Simulation summary

According to optB88-vdW, Pd2La2Si3Ge (Amm2) (remark: doubtful: it includes the strain energy of another functional's geometry) has an alloy formation enthalpy from the Cmcm parent compounds LaPdGe2 and LaPdSi2 of -5.725 meV per atom.